Calculated properties

crystal, system, theory, remark, "initial-state ΔBE(O 1s) due to the defect (single atom, lower ΔBE of 2 site types 2.9 Å from defect center) [eV]", initial-state O 1s core-level shift (CLS) in binding energy due to the defect for a single atom at 2.9 Å from its centre (higher in value of 2 inequivalent sites there) [eV], "C 1s ΔBE due to the defect (initial state, single atom, r = 2.9 Å from the defect centre) [eV]", "C 1s ΔBE due to the defect (initial state, single atom, r = 3.1 Å from the defect centre) [eV]", "C 1s ΔBE due to the defect (initial state, single atom, r = 3.2 Å from the defect centre) [eV]", "O 1s ΔBE due to the defect (initial state, single atom, r = 3.3 Å from the defect centre) [eV]"
4H-SiC/SiO2 heterostructure formed on the polar faces, "interstitial C (charge -1; spin moment 1 μB; 1.8 Å into the amorphous SiO2 from the interface at the C face (000-1) of 4H-SiC; nearest its centre are C at 0.0 Å, O at 1.4 Å and Si at 1.8 Å) in a stack", PBEsol on HSE06 geometries, atoms' shifts narrowly missed their lab check; one small model of the interface, -0.62, -0.46, -0.58, -0.96, -0.41, -0.52